DFT results

formula & space group & method & remark & computed VBM–CBM gap [eV] & measured \\
\hline
CaSeO4 & P6422 & HSE & - & 5.99 & - \\
tetragonal Sr₅GaGe₂ & I4/mcm, no. 140 & r²SCAN & - & 0.00 & - \\
Sr2Ge & P63/mmc & HSE & - & 0.00 & - \\
angelellite (Fe₄O₃(AsO₄)₂) & - & HSE & - & 3.39 & - \\
orthorhombic V₂O(PO₄)₂ & Pnma, no. 62 & HSE & - & 2.58 & - \\
RbNdTa2O7 & P4/mmm & r²SCAN & 4f levels left out & 2.65 & RbNdTa2O7 (phase not stated): band gap = 4.54 eV (powder) \\
rhombohedral K₄Sm₃BiS₈ & R-3m, no. 166 & r2SCAN+rVV10 & 4f levels left out & 2.65 & - \\
triclinic SrBi₇Ti₆O₂₄ & P1, no. 1 & HSE & - & 0.81 & - \\